DFT results

At the PBEsol level, the (101) surface plane of tetragonal TaSn₂ (I4/mcm) (6.5 Å film) (remark: doubtful: the cells may differ in a second way, such as a distortion that only some of them made, so their differences needn't come from the stated change) shows a work function Φ of 4.3 eV.
According to optB88-vdW, Se substituting for Te (7-fold site) in CuAu2Te4 (C2/m) (1 in 16) has an electronic density of states near the Fermi level (within about 0.4 eV) of 0.482 states/eV per atom.
At the r2SCAN+D3(BJ) level, bromine incorporated on the tellurium sublattice (site 3 of 3) in trigonal TiPt₂Se₃Te₃ (P3m1) (1 in 12) (remark: doubtful: the cells may be in different spin or electronic states, so their differences needn't come from the stated change) shows an electronic density of states near the Fermi level (within about 0.4 eV) of 0.367 states/eV per atom, a spin polarization P close to the Fermi level of 32.01 %, a total magnetic moment per cell of 1.516 Bohr magnetons and a maximum spin magnetic moment on a single atom of 0.594 Bohr magnetons.
According to rev-vdW-DF2, cubic Ge₄TeSe₃ (Pm3̄m) has a G_VRH of 44.59 GPa, a VRH-averaged elastic modulus E of 106.5 GPa, a Γ-point frequency of the computational cell's topmost phonon branch of 120.6 1/cm, a ν_VRH of 0.194, a speed of sound (longitudinal, polycrystalline) of 4.503 km/s and a shear sound speed (polycrystalline) of 2.775 km/s.
According to HISS, the (100) surface plane of tetragonal MgAc₂O₄ (I4/mmm) (5.9 Å film) has a calculated minimum direct energy gap of 2.952 eV.
According to PBEsol, gallium at a substitutional site in cubic copper (Fm3̄m) (1 in 27) has a substitution energy of -0.6 eV.
At the r2SCAN+SOC level, the (101̄0) surface plane of hexagonal La₆In₂Al (P6̄2m) (21.9 Å film) shows a surface energy σ of 0.9 J/m2.
According to MACE-MPA-0 (machine-learned potential), ScCoP (Pnma) has an enthalpy of formation of -1.2 eV atom⁻¹.
According to r2SCAN+rVV10, the (110) surface of Si2GeSn (Fmm2) (13.0 Å film, hydrogen-capped) has an EA of 3.9 eV.
According to PBEsol+DMFT, the (110) surface plane of cubic CrRuIrGa (F4̄3m) (6.3 Å film) (remark: not the ground state) has a maximum long-time d-shell magnetic moment in the paramagnetic phase of 2.978 Bohr magnetons and a largest equal-time local magnetic moment of any d shell of 3.338 Bohr magnetons.
According to HSE06, In2Ga3As4Sb (F222) has a calculated largest spacing between adjacent energy levels near the Fermi level of 0.406 eV and a calculated HOMO-LUMO gap of 0.406 eV.
According to r2SCAN, gold incorporated on the nickel sublattice in bunsenite (nickel oxide) (3.7% Au) (remark: not the ground state) has a total magnetic moment per cell of 51 Bohr magnetons and a maximum spin magnetic moment on a single atom of 1.700 Bohr magnetons.